Computed values

At the HSE06+rVV10 on r²SCAN+rVV10 geometries level, one Fe atom on a free-standing octahedral (1T) HfSe$_{2}$ monolayer missing one Se atom from its upper face (remark: not checked against measurements; assumes that the spin changes freely) shows a crossing barrier from the upper face to the lower face, with the landed adatom as initial state of 1.22 eV and an E$_{a}$ for penetration of the sheet from below, from the landing site of 1.22 eV.
At the PBEsol + Boltzmann transport with a constant mean free path level, AuCd$_{3}$ (P6$_{3}$cm) (r2SCAN lattice parameters and atomic positions) (remark: the same calculation in r2SCAN missed its lab check) shows a 295 K Hall concentration (unsigned, from the mean Hall coefficient) of 5.84 ×10²² cm⁻³ and a μ$_{H}$(295 K) per nm of mean free path of 0.682 cm²/(V s).
According to scalar-relativistic r²SCAN, a neutral Ru atom interacting with a neutral Ir atom in vacuum (lowest state found, φ defined by V(r) = (Z_1Z_2e²/4πε_0r)φ(r)) (remark: not checked against measurements) has a ratio of the interatomic potential to the unscreened nuclear Coulomb repulsion at 0.4 Å of 0.0629, a ratio of the interatomic potential to the unscreened nuclear Coulomb repulsion at 0.45 Å of 0.0491, a ratio of the interatomic potential to the unscreened nuclear Coulomb repulsion at 0.5 Å of 0.0386, a ratio of the interatomic potential to the unscreened nuclear Coulomb repulsion at 0.6 Å of 0.0251, a ratio of the interatomic potential to the unscreened nuclear Coulomb repulsion at 0.7 Å of 0.0168 and a ratio of the interatomic potential to the unscreened nuclear Coulomb repulsion at 0.8 Å of 0.0112.
According to ωB97M-V//ωB97X-D3(BJ), gaseous CuCp(py) (name: (cyclopentadienyl)(pyridine)copper) has a change in cation energy upon geometry optimization from the neutral structure of -0.10 eV and an energy of the optimised anion relative to the vertically formed anion of -0.23 eV.
According to ωB97M-V//r²SCAN+rVV10, the reaction O-H* + HfCl4 → O-HfCl3* + HCl on hydroxylated hexagonal La$_{2}$O$_{3}$(0001) (10.0 OH/nm²) (1.20 nm² supercell) (remark: r2SCAN+rVV10 missed its lab check on barriers; a higher saddle may lie on the way; includes a rearrangement of the surface; other bonds change too; the saddle may be that of another motion; the slab has a lower form; the surface has many forms, and lower ones may exist) has a reaction barrier from the adsorbed state of 1.39 eV.
According to ωB97M-V/C-PCM//B3LYP-D4, the aqueous reaction of water with the SiO$_{2}$ model cluster Si(OH)$_{3}$-OSiH$_{3}$ that breaks the Si–O bond (associative pathway in pure water, 6 extra explicit H2O) (remark: this method missed its lab check; in ωB97M-V/SMD it lies below a neighboring minimum, so is no barrier from that side) has an activation free energy ΔG‡ from the isolated reactants to TS1 at 25 °C (H transfer with formation of the Si-O bond) of 71.5 kJ/mol, a ΔG(separated reactants → TS2) at 25 °C (H transfer) of 78.0 kJ/mol and a Gibbs free energy of TS3 (Si-O bond cleavage) relative to the separated reactants at 25 °C of 72.3 kJ/mol.
According to rev-vdW-DF2//r²SCAN+rVV10, the etch step *CoI + *I → CoI2(g) (the Co is an adatom, and takes I from the terrace) on Co(0001) with its terrace covered by 1.2 I per nm² (0.84 nm² surface cell) (remark: not checked against measurements) has an activation energy E$_{a}$ of 0.08 eV and an E$_{a}$,rev (from the adsorbed products) of 0.04 eV.
At the rev-vdW-DF2 level, the reaction Co(acac)2* + H* → Co(acac)* + Hacac* on Co/Si-terminated CoSi(100) (Hacac: acetylacetone (enol), acac: acetylacetonate) (remark: DFT didn't follow the whole path) shows a Co-O separation at the saddle point for the dissociating bond of 3.34 Å, an O-H bond length in the transition state (forming bond) of 1.36 Å, a rigid-slab imaginary frequency at the first-order saddle point, given as a positive number of 1042 1/cm, a net Bader charge of the adsorbate at the transition state of -0.85 e and a ΔZPE‡ (forward) of -0.13 eV.
According to rev-vdW-DF2//r²SCAN+rVV10, the etch step (*Si)2(*SiCl)SnCl + HCl(g) → (*Si)2SnCl2 + *SiHCl (HCl breaking the Sn-Si dimer bond; Sn in place of the reacting Si atom) on (2×1)-reconstructed Si(100) surface with each dimer atom capped by a single Cl (1.18 nm² surface cell) (remark: r2SCAN+rVV10 missed its lab check on barriers) has an activation energy E$_{a}$ with respect to the adsorbed reactant state of 1.50 eV, a TS energy relative to isolated reactants of 1.30 eV and an activation energy of the reverse reaction of 1.17 eV.
At the ωB97X-D3(BJ) level, gaseous TaCl4(NEtMe)⁺ (doublet, cation of: tetrachloro(ethylmethylamido)tantalum) (remark: the ion is at best metastable) shows a widest angle at tantalum between Ta–Cl and Ta–N bonds of 130 deg.
At the DFT-PBEsol level, amorphous Rh$_{80}$P$_{20}$ (a-Rh$_{80}$P$_{20}$) (from a melt-quench simulation) (remark: a learned potential made the glass) shows a min. P–P NN distance of 3.01 Å, a smallest distance between phosphorus and rhodium atoms of 2.18 Å and a min. Rh–Rh NN distance of 2.45 Å.
According to r²SCAN+rVV10, anatase TiO2 with 3 Sc for Ti and 1 interstitial Sc in 16 formula units (lowest arrangement found, stress-free, space group P1) (remark: not checked against measurements) has an average distance from Ti to its bonded neighbors of 1.943 Å, a minimum bond length around Ti of 1.829 Å, an effective number of nearest neighbors around Ti of 5.6, a maximum displacement d$_{max}$ of Ti from its ideal site of 0.20 Å, an average distance from Sc to its bonded neighbors of 2.062 Å and a minimum bond length around Sc of 1.988 Å.
At the r²SCAN-D4/SMD//B3LYP-D4 level, Ge–Ge bond scission in Ge(GeH$_{3}$)(OH)$_{2}$-GeH$_{3}$ (Ge cluster model) by aqueous OH⁻ in the presence of N(CH$_{3}$)$_{4}$⁺ (3 additional explicit water molecules, 1 M preassociated etchant, associative pathway) (remark: this method missed its lab check; ωB97M-V's barriers for Ge and SiGe are far above those from measured etch rates) shows a Gibbs energy of activation at 25 °C taken as the largest increase from the reactants or any preceding minimum of 56.2 kJ/mol and a log10 of the per-bond transition state theory rate in s⁻¹ at 25 °C with 1 M preformed etchant complex of 2.9.
According to DD-PBE0 on HSE06 geometries, N-site Cl in wurtzite aluminum nitride (P6$_{3}$mc) (charge -1, spin 1/2, about Cs symmetry, nucleus: Al with 4 N at 1.92 to 2.03 Å, 2.69 Å from the atom with the most spin) (remark: the isotropic part lacks core polarization) has an isotropic hyperfine parameter a for ²⁷Al of -27.1 MHz and a b(²⁷Al) = (A$_{∥}$ − A$_{iso}$)/2 of -2.40 MHz.
According to RPBE on rescaled r²SCAN geometries, a free-standing 0.63 nm thick (110) film of RuAl (Pm-3m) (3 atomic layers, with 7.9 Cl atoms/nm² adsorbed in an ordered layer on the top face) (remark: this method missed its lab check on elements' work functions) has a (Φ$_{top}$ + Φ$_{bottom}$)/2 of 4.57 eV.
At the DFT-PBEsol level, palladium at the Σ5 (210)[001] symmetric tilt grain boundary in bcc molybdenum (0.89 nm² per solute atom) (remark: the same calculation in r2SCAN missed its lab check) shows a segregation energy at the most stable site, relative to a substitutional site in bulk Mo (negative = favorable segregation) of -0.99 eV.
According to transition-state theory on optB88-vdW//r²SCAN+rVV10, tetrakis(dimethylamido)hafnium adsorbed on a full inhibitor layer of methoxytrimethylsilane (bound by SiMe3(OMe) → SiC4H11O* + ½ H2; 2.5 per nm²), less one molecule per cell, on clean (0001) surface of ruthenium (1.57 nm² supercell) (remark: not checked against measurements; with estimated vibrations) has an activation energy for molecular desorption from the Arrhenius equation at 250 °C of 1.21 eV, a log10 of the first-order rate constant for molecular desorption in s⁻¹ at 150 °C of 9.1 and a log10 of the first-order rate constant for molecular desorption in s⁻¹ at 250 °C of 11.9.
At the harmonic transition-state theory on r²SCAN+rVV10//rev-vdW-DF2 level, the reaction CH$_{2}$C(C)NCHC* + O* → CHC(C)NCHC* + OH* on the Ni(111) surface (remark: the same calculation in rev-vdW-DF2 missed its lab check on barriers) shows a log10 of the forward reaction rate per site in s⁻¹ at unit coverages and 200 °C of 0.8, a log10 of the forward reaction rate per site in s⁻¹ at unit coverages and 300 °C of 3.0, a log10 of the forward reaction rate per site in s⁻¹ at unit coverages and 400 °C of 4.5 and a log10(k$_{rev}$/s⁻¹) at 300 °C, per site at unit coverages of 4.4.
At the PBE0-D3(BJ)//ωB97X-D3(BJ) level, gaseous [ZnBr2]2 (name: zinc dibromide dimer) shows an IE_v of 9.79 eV.
According to r²SCAN+rVV10, BH$_{3}$/a-HfO$_{2}$ with 6.7 surface OH groups per nm² (non-dissociative adsorption, θ = 0.84 nm⁻²) (remark: one small patch, and a learned potential made the glass) has a deformation energy of the substrate of 0.47 eV, a molecular deformation energy on adsorption of 1.12 eV, an adsorbate-surface interaction energy relative to the deformed fragments of -3.55 eV, a nonlocal vdW term of the adsorption energy of -0.25 eV, a change in zero-point energy upon adsorption of 0.18 eV and a highest harmonic wavenumber of the adsorbate of 2445 1/cm.
According to scalar-relativistic CCSD(T), a neutral F atom interacting with a neutral Ru atom in vacuum (lowest state found, classical two-body scattering using the repulsive portion of V(R), COM collision energy) (remark: not checked against measurements) has a cross section for momentum transfer at an energy of 100 eV of 2.71 Å², a cross section for momentum transfer at an energy of 300 eV of 1.64 Å², a cross section for momentum transfer at an energy of 1000 eV of 0.860 Å² and a cross section for momentum transfer at an energy of 3000 eV of 0.399 Å².
According to DFT-r2SCAN, an O atom (neighbours Zn at 2.03 Å (which has 4 O), In at 2.12 Å (6 O), In at 2.26 Å (6 O), In at 2.42 Å (5 O); 3.22 Å from the defect) at interstitial H (charge -1; as H on metal; nearest metals In at 1.8 Å, Zn at 1.9 Å, Zn at 2.1 Å, Zn at 2.3 Å and In at 3.2 Å) in a-InGaZnO$_{4}$ model prepared by cooling at 3 K/ps (remark: not checked against measurements; a learned potential made the glass; usually not the lowest form at this charge; includes a lasting rearrangement of the glass; without the cell's charged background, about 0.2 eV higher per unit of positive charge; with the core hole its sign may differ) has an initial-state O 1s core-level shift (CLS) from the mean O binding energy in the defect-free film of 0.13 eV and an O 1s BE shift (initial state only, same atom, defective minus pristine) of 0.56 eV.
According to r²SCAN+rVV10, a Cl atom (in Cl4Mo; bonded to Mo, and to W of the surface; one of 2 alike) of the adsorbed product of the step MoCl5 → MoCl4* + Cl* on pristine tungsten (110) substrate (coverage 0.88 × 10¹⁴ cm⁻²) (remark: the product may have lower forms) has a chlorine–molybdenum bond length of 2.44 Å, a distance from adsorbate Cl to the bonded surface W atom of 2.52 Å and a height above the topmost non-hydrogen atom of the adsorbate-free surface of 2.6 Å.
According to scalar-relativistic r²SCAN, a neutral Xe atom interacting with a neutral Ba atom in vacuum (head-on approach along the lowest potential curve found, at the stated c.m. energy) (remark: not checked against measurements) has a minimum internuclear distance at a collision energy of 1 eV of 2.865 Å, a minimum internuclear distance at a collision energy of 3 eV of 2.515 Å, a minimum internuclear distance at a collision energy of 10 eV of 2.132 Å, a minimum internuclear distance at a collision energy of 30 eV of 1.779 Å, a minimum internuclear distance at a collision energy of 100 eV of 1.382 Å and a minimum internuclear distance at a collision energy of 300 eV of 1.046 Å.
According to rev-vdW-DF2, the reaction Si3H8* → SiH3SiH2* + SiH3* on Si-terminated C54-TiSi2(111) precovered with 8.8 Si per nm² (surface cell area 1.36 nm²) (remark: this method missed its lab check on clean surfaces' barriers; it binds differently on the clean surface) has a ΔΔE_TS (covered − clean, each vs. gas phase) of 0.88 eV.
According to HISS, a missing silicon atom near the interface of pseudomorphic Si$_{0.75}$Ge$_{0.25}$ on Si(001) (4.8 Å from the interface 1 plane, in Si$_{0.75}$Ge$_{0.25}$, coordinated to 4 Si) (remark: one site in one model; a nearby site is lower; a lower state of another sort isn't counted; includes a wider rearrangement of the stack; the same calculation in HSE06 missed its lab check) has a disproportionation energy U_eff for 2 D^q → D^(q+1) + D^(q−1), q = -1 of 0.30 eV.
According to RPBE on r²SCAN geometries, vacancy-assisted Ni migration in titanium mononitride (Fm$\bar{3}$m) (substituting for N, as a complex with a vacant N site) (remark: not checked against measurements) has a solute–vacancy binding energy (positive = attractive) of 0.03 eV.
According to DFT-r2SCAN, a Zn atom (bonded to 3 O; 3.99 Å from the defect) at interstitial H (charge +1; as a hydroxyl; nearest metals Zn at 2.4 Å, Ga at 2.5 Å, In at 2.7 Å, Zn at 2.8 Å and Ga at 3.1 Å) in amorphous In-Ga-Zn oxide (In:Ga:Zn = 2:1:1) (remark: not checked against measurements; a learned potential made the glass; without the cell's charged background, about 0.2 eV higher per unit of positive charge; with the core hole its sign may differ) has an initial-state Zn 1s core-level shift (CLS) from the mean Zn binding energy in the defect-free film of 0.46 eV and a Zn 1s BE shift (initial state only, same atom, defective minus pristine) of 0.01 eV.
According to rev-vdW-DF2, the reaction CuO(cod)* → Cu(cod)* + O* on Cu(111) (cod: 1,5-cyclooctadiene) (remark: the saddle has no imaginary mode on a rigid slab) has a Cu-O separation at the saddle point for the dissociating bond of 2.66 Å, a net Bader charge of the adsorbate at the transition state of -0.50 e and a ΔZPE‡ (forward) of 0.00 eV.
According to LAK on r²SCAN geometries, an In atom (bonded to 6 O; 3.86 Å from the defect) at an O vacancy (charge +2; the missing O was bonded to 3 In; nearest metals In at 2.1 Å, In at 2.4 Å, In at 2.5 Å, Ga at 3.1 Å and Zn at 3.5 Å) in a-InGaZnO (In:Ga:Zn = 5:1:3) (remark: such values missed their lab check, which had only other elements; a learned potential made the glass) has a ¹¹⁵In NMR quadrupolar coupling parameter C_Q of 216 MHz.
According to ωB97X-D3(BJ), gaseous Ru(MeCp)H⁺ (doublet, cation of: hydrido(methylcyclopentadienyl)ruthenium) has a shortest distance from the central ruthenium atom to a ligand carbon atom of 2.090 Å, a longest Ru–C distance from the central atom to a ligand of 2.289 Å, a central atom–ligand distance d(Ru–H) of 1.588 Å and a H-Ru-MeCp angle of 114 degrees.
According to ωB97M-V//PBE0-D3(BJ), the gas-phase reaction GaH3(NH2Me) → GaH3 + MeNH2 (remark: this method missed its lab check) has a bond dissociation enthalpy at 298 K of 95.1 kJ/mol, a reaction Gibbs energy, Δ$_{r}$G, at T = 298 K and p = 1 bar of 54 kJ/mol, a reaction Gibbs energy, Δ$_{r}$G, at T = 500 K and p = 1 bar of 26 kJ/mol and a reaction Gibbs energy, Δ$_{r}$G, at T = 700 K and p = 1 bar of -1 kJ/mol.